Calculated properties

compound & system & theory & remark & result \\
\hline
gas-phase dissociative ionization e⁻ + Re(O)Me → ReO + CH3⁺ + 2 e⁻ & - & PBE0-D3(BJ)//ωB97X-D3(BJ) & not checked against measurements; a ground state's spin is unsure; lacks the spin-orbit correction & 0 K thermochemical limit for the reaction 13.22 eV \\
gas-phase silylation reaction CuCl + Si$_{2}$H$_{6}$ → Cu(SiH$_{3}$) + SiH$_{3}$Cl & - & PW6B95-D3(BJ)//ωB97X-D3(BJ) & not checked against measurements & 298 K activation enthalpy for the singlet channel measured from the separated-reactant asymptote -28.7 kJ/mol \\
Ru_W+V_S defect complex in free-standing 2H-WS$_{2}$ single layer & - & rev-vdW-DF2 & not checked against measurements & complex binding energy (isolated defects minus complex) for neutral pair from neutral constituents 1.59 eV \\
near-interface oxygen vacancy in a-HfO$_{2}$/a-In$_{3}$GaZn$_{2}$O$_{8}$ & 2.5 Å into the amorphous In3GaZn2O8 from interface 1, at a site bonded to 3 In + 1 Zn, Fermi level at the VBM of amorphous In3GaZn2O8, against O2 molecules & HISS & one site in one model; not checked against measurements & ΔH$_{f}$ (q = +1) 1.04 eV; ΔH$_{f}$ (q = 0) 3.72 eV \\
gas-phase dissociative ionization e⁻ + HfCp(NMe2) → HfCp⁺ + NMe2 + 2 e⁻ & - & ωB97M-V//ωB97X-D3(BJ) & not checked against measurements; spin-contaminated; a ground state's spin is unsure & 0 K thermochemical limit for the reaction 9.82 eV \\
gaseous PhOMe & name: anisole & ωB97M-V without VV10//ωB97X-D3(BJ) & - & electric dipole moment 1.26 D; α$_{iso}$ (static, electronic) 13.2 Å^3 \\
c-Si & Bi$_\text{Si}$-N$_\text{Si}$, charge 0, C3v symmetry & HSE06 at r2SCAN's lattice & - & ⟨d(N–Si)⟩ (defect N, 3 neighbors, 64-site cell, 1 k-point) 1.842 Å \\
dissociative (e,2e) ionization of gas-phase TiCl$_{2}$(NH$_{2}$) to NH$_{2}$⁺ and neutral TiCl$_{2}$ & - & CCSD(T)//ωB97X-D3(BJ) & not checked against measurements & 0 K thermochemical limit for the reaction 15.13 eV \\
CCHCC on the (110) surface of molybdenum & - & rev-vdW-DF2 & - & d$_{min}$(C–Mo), adsorbate C to surface Mo 2.07 Å; longest C–C bond in the adsorbed species 1.45 Å; C–H bond length in the adsorbate 1.10 Å \\
(101) surface of α-cristobalite SiO$_{2}$ with 4.9 Q³ silanols/nm² & band of the bend of OH bonded to Si (mixed with the motion of the slab's own bonds; Si-O stretch of OH bonded to Si; the higher in wavenumber of 2 such; 3 modes per cell) at the reacting site before the step O-H* + HfCl4 → O-HfCl3* + HCl, 1.6 nm² cell & PBEsol & such values missed their lab check in r2SCAN+rVV10 & harmonic vibrational frequency (intensity-weighted average) 991 cm-1 \\
AlN(10-10), with one OH on each top Al and one H on each top N, after replacing 2.2 OH per nm² by Cl & 0.93 nm² cell & rev-vdW-DF2//r2SCAN+rVV10 & the starting surface has a lower form & E$_{vac}$(modified) − E$_{vac}$(unmodified), each relative to the potential deep in the slab 0.59 eV \\
amorphous indium gallium zinc oxide with an atomic ratio of In:Ga:Zn = 4:1:1 & In atom (bonded to 6 O at 2.06 to 2.34 Å), defect-free, quenched sample 3 & r2SCAN with semicore states & such values missed their lab check, which had only other elements; a learned potential made the glass & C_Q(¹¹⁵In) 285 MHz \\
amorphous Si$_{3}$N$_{4}$ with 4.3×10¹⁴ cm⁻² NH$_{2}$ and 4.3×10¹⁴ cm⁻² NH & reaction [C2H3O2]* + Mo(C6H6)2 → [C2H3O2]Mo(C6H6)* + C6H6 at a full inhibitor layer of acetic acid (bound by AcOH + NH2* → C2H3O2* + NH3; 4.3 per nm²), less one molecule per cell,, 1.16 nm² cell, gas at 10 Pa & transition-state theory on rev-vdW-DF2//r2SCAN+rVV10 & not checked against measurements; a structure isn't fully relaxed; from a constrained structure, not a true saddle; its edge-sharing tetrahedra may be unusually reactive; one patch of a glass that a learned potential made; the separated products may be too high; the slab has a lower form; the true top may be higher; with estimated vibrations & log10(net TOF / s⁻¹) at 150 °C, without competing reactions -1.0; log10(net TOF / s⁻¹) at 250 °C, without competing reactions -0.9; log10(net TOF / s⁻¹) at 350 °C, without competing reactions -0.8 \\
wurtzite AlN with 4.17% Sr and 4.17% Hf on the cation sublattice & stress-free, one quasi-random Al44Sr2Hf2N48 cell & LDA & - & longitudinal bulk acoustic wave velocity along the c axis, open circuit 9.52 km s⁻¹ \\
amorphous InGaZnO$_{4}$ generated with a cooling rate of 270 K/ps & Ga atom (neighbours O at 1.81, 1.87 and 1.92 Å; H at 1.62 Å; nearest metal Zn at 2.68 Å; 1.62 Å from the defect) at an O vacancy holding one H (charge -1; as H on metal; the missing O was bonded to 1 In, 1 Ga and 2 Zn; nearest metals Zn at 1.7 Å, Zn at 1.8 Å, Ga at 1.8 Å, In at 2.6 Å and Zn at 3.3 Å) & HSE06 ΔSCF on r2SCAN geometries & not checked against measurements; a learned potential made the glass; it may ionize in a larger cell; metals trap two of the electrons, and in HSE06 such forms are almost never as stable as charge +1; without the cell's charged background, about 0.2 eV higher per unit of positive charge & Ga 2p binding energy relative to the average for gallium in the defect-free film -0.25 eV \\
otherwise H-covered Si(001)-2×1 & reaction Ge2H6(g) → Ge2H5* + H* (dissociative adsorption; Ge2H5 goes to the Ge atom and H to the Si atom) at the two atoms of one dimer (bare Si and bare Ge), 2.36 nm² cell & transition-state theory on RPBE//r2SCAN+rVV10 & r2SCAN+rVV10 missed its lab check on barriers & lg(r/s⁻¹) per free surface site, gas → TS, 1 Torr, 400 °C -1.8; lg(r/s⁻¹) per free surface site, gas → TS, 1 Torr, 600 °C -1.0; lg(r/s⁻¹) per free surface site, gas → TS, 1 Torr, 800 °C -0.5; lg(r/s⁻¹) per free surface site, gas → TS, 1 Torr, 1000 °C -0.1 \\
conversion of [Cu(C$_{3}$H$_{4}$N$_{2}$)(H$_{2}$O)$_{3}$]⁺ plus C$_{3}$H$_{4}$N$_{2}$ to [Cu(C$_{3}$H$_{4}$N$_{2}$)$_{2}$]⁺ plus 3 H$_{2}$O in aqueous medium & ligand, in any protonation state: pyrazole & LC-ωPBE-D3(BJ)/SMD//B3LYP-D4 with no outer waters & the same calculation in ωB97M-V/SMD missed its lab check; the method's mean absolute error on like measurements is 8.8 log units & lg K for complex formation at 25 °C 8.5 \\
TiN(001)/a-Ta$_{2}$O$_{5}$/TiN(001) stack with 5.2 extra O atoms per nm² & Ta atom (bonded to 6 O at 1.90 to 2.15 Å and 1 N at 2.81 Å; 2.7 Å into the amorphous Ta2O5 from the electrode's outer plane) in a stack & LAK ΔSCF on r2SCAN geometries & atoms' shifts narrowly missed their lab check; one small model of the interface; the shift's zero is unsure by a few tenths of an eV & Ta 4f peak shift toward higher binding energy from the average position in a-Ta$_{2}$O$_{5}$ at 3 to 5.5 Å from the metal surface -0.17 eV \\
N(CH$_{3}$)$_{3}$ loss from AlH$_{2}$(N(CH$_{3}$)$_{3}$)* to give AlH$_{2}$* + N(CH$_{3}$)$_{3}$* on copper (111) & - & rev-vdW-DF2 & this method puts whole depositions too far uphill & ΔE$_{rxn}$ (species adsorbed separately) 0.42 eV \\
clean RuO$_{2}$(110) & full inhibitor layer of aniline (bound by aniline → C6H6N* + H*), 1.18 nm² cell, 1.7 molecules per nm² & r2SCAN+rVV10 & another form of the layer is likelier & widest opening diameter with the most weakly bound molecule removed 6.6 Å; projected vdW area of the molecules per unit surface area, overlaps counted once 0.63; diameter of the widest gap between adsorbed molecules 4.3 Å; mean height of the topmost atoms of the molecules above the surface 3.6 Å \\
free-standing (111) slab of polar orthorhombic (Pca21) HfO$_{2}$ with 3 cation layers & polar axis c, with 1 × (F⁻ added on the positive face and O replaced by F on the negative face) per 45 Å² cell & HSE06 on r2SCAN+rVV10 geometries & not checked against measurements & specific surface energy (mean of both faces, relative to the crystal and free HF and H2O at 0 K) 0.79 J/m2; relative energy ΔE with the bulk m-phase (P21/c) and isolated HF and H$_{2}$O at 0 K as reference states 441.2 meV per cation; energy of the parent bulk crystal relative to the bulk monoclinic (P21/c) phase 72.4 meV per cation; reaction energy ΔE$_{r}$ of the bare film with HF, releasing H$_{2}$O, per pair of charges placed on the faces (negative if exothermic) -2.779 eV; vacuum level of the positively polarized surface relative to the negatively polarized surface 0.60 eV; Δ(E$_{vac}$ − E$_{VBM}$) relative to the bare film (bulk VBM, mean of the two faces) 0.25 eV \\
aqueous cleavage of the Si-N bond of Si(NH2)2-NH in the ring Si(NH2)2NH(SiH2NH) (a cluster model of silicon nitride) by water & 3 further explicit waters, in pure water, associative path & ωB97M-V/C-PCM//B3LYP-D4 & this method missed its lab check & free energy of the pre-reaction complex with respect to the isolated reactants at 25 °C 25.0 kJ/mol; free energy of TS1 (Si–O formation with H transfer) relative to the isolated reactants at 25 °C 77.7 kJ/mol; Gibbs free energy at 25 °C of adduct intermediate Int1 referenced to the infinitely separated reactants -13.6 kJ/mol; ΔG(separated reactants → TS2) at 25 °C (H transfer) 1.8 kJ/mol; free energy of intermediate 2 (an adduct) with respect to the isolated reactants at 25 °C -8.0 kJ/mol; G$_{rel}$ of the product complex (25 °C, reference: infinitely separated reactants) -97.9 kJ/mol \\
clean W(110) & isopropoxodimethylaluminium adsorbed on a full inhibitor layer of bis(dimethylamino)dimethylsilane (bound by SiMe2(NMe2)2 → SiC4H12N* + C2H6N*; 1.3 per nm²), 1.48 nm² cell & rev-vdW-DF2//r2SCAN+rVV10 & not checked against measurements & molecular adsorption energy (negative if bound) -0.51 eV \\
(In, Ta) co-doped monoclinic HfO$_{2}$ (P21/c) with 3.12% In and 3.12% Ta on the cation sites & stress-free, one quasi-random Hf30InTaO64 cell & r2SCAN & not checked against measurements & relative energy with respect to the ferroelectric Pca2_1 phase -58.6 meV per formula unit \\